With DFT (PBEsol), we obtain for Ba2ScHfO6 (Fm-3m) an enthalpy of formation of -3.22 eV atom⁻¹.
With HSE06 hybrid DFT, we obtain for YNiGe2 (Amm2) an enthalpy of formation of -0.44 eV atom⁻¹.
Calculations on tetragonal W2RuPt (P4/mmm) with MS2 (remark: doubtful: it includes the strain energy of another functional's geometry) yield an enthalpy of formation of -0.19 eV atom⁻¹.
Calculations on trigonal Cd4S3Se (P3m1) with r2SCAN meta-GGA yield an enthalpy of formation of -0.81 eV atom⁻¹.
With MS-PBEl, we obtain for trigonal VTa4NbC6 (P-3m1) an enthalpy of formation of -0.54 eV atom⁻¹.
Calculations on monoclinic BaLaI5 (C2/c) with HSE06 hybrid DFT yield an enthalpy of formation of -1.92 eV atom⁻¹.
With DFT (PBEsol), we obtain for tetragonal Ti3MoAl2 (P4/mmm) an enthalpy of formation of -0.35 eV atom⁻¹.
Calculations on Co5Al4Sn (P4/mmm) with DFT (PBEsol) yield an enthalpy of formation of -0.45 eV atom⁻¹.
Calculations on orthorhombic ZrSi3CGe3 (Amm2) with HSE06 hybrid DFT yield an enthalpy of formation of 0.25 eV atom⁻¹.
Calculations on trigonal HgSbAs (P3m1) with PET-OMAD-S (machine-learned potential) yield an enthalpy of formation of 0.03 eV atom⁻¹.
Calculations on orthorhombic ZnRuGa (Pmmm) with SevenNet-l3i5 (machine-learned potential) yield an enthalpy of formation of -0.29 eV atom⁻¹.
With PET-OMAD-S (machine-learned potential), we obtain for rhombohedral BeCuAs (R-3m) an enthalpy of formation of 0.02 eV atom⁻¹.